Simulation summary

Q: What does transition-state theory on rev-vdW-DF2//r²SCAN+rVV10 give for the reaction O-[C10H23Si]* + HfCl4 → O-HfCl3* + [C10H23Si]Cl at a full inhibitor layer of (dimethylamino)dimethyl(octyl)silane (bound by SiMe2(nOct)(NMe2) + H* → SiC10H23* + C2H7N; 2.8 per nm²) on non-crystalline SiO<sub>2</sub> with 4.1 surface OH groups per square nanometer (1.45 nm² supercell, gas pressure 10 Pa) (remark: not checked against measurements; an unconfirmed saddle; one patch of a glass that a learned potential made; the slab has a lower form; with estimated vibrations)?
A: The decadic logarithm of the rate coefficient in s⁻¹ for reaction out of the adsorbed state at 250 °C is -10.9.

Q: What does r²SCAN+rVV10 give for tricarbonyl(trimethylenemethane)ruthenium adsorbed on aminated monoclinic HfO2(001), with 3.8 bridging NH2 and 3.8 bridging OH per nm² (1.06 nm² cell) (remark: a lower, reacted state exists; the slab has a lower form)?
A: The shortest distance from the molecule's O to the surface's Hf is 2.98 Å and the Q<sub>Bader</sub>(adsorbate) is -0.02 e.

Q: What does transition-state theory on r²SCAN+rVV10 give for trimethylgallium adsorbed on a full inhibitor layer of butanethiol (bound by BuSH → C4H9S* + ½ H2; 5.6 per nm²), less one molecule per cell, on bare TiN(100) slab (1.78 nm² supercell, gas pressure 10 Pa) (remark: not checked against measurements; the reference layer relaxed to a lower form; with estimated vibrations)?
A: The lg θ<sub>eq</sub> for molecular adsorption at 250 °C, with no reactions considered is -8.8.

Q: What does optB88-vdW//r²SCAN+rVV10 give for the reaction Hf(MeCp)2Me2 → C14H19Hf* + H* (by C-H scission; Hf(MeCp)2Me2 = dimethylbis(methylcyclopentadienyl)hafnium) at a full inhibitor layer of (dimethylamino)trimethylsilane (bound by SiMe3(NMe2) → SiC5H14N* + ½ H2; 2.0 per nm²), less one molecule per cell, on clean tungsten (110) surface (1.48 nm² supercell) (remark: not checked against measurements; other bonds change too)?
A: The TS energy relative to separated reactants is -1.69 eV, the transition-state energy difference between the inhibited and uninhibited surfaces (inhibited − uninhibited, each at its best site) is -0.03 eV and the E(adsorbed products) − E(separated reactants) is -2.39 eV.

Q: What does optB88-vdW//r²SCAN+rVV10 give for bis(ethylcyclopentadienyl)ruthenium adsorbed on a full inhibitor layer of acetone (bound by acetone → C3H5O* + ½ H2; 4.4 per nm²) on clean ruthenium (0001) surface (1.57 nm² supercell) (remark: not checked against measurements)?
A: The E<sub>ads</sub> of the molecule (negative = bound) is -0.93 eV.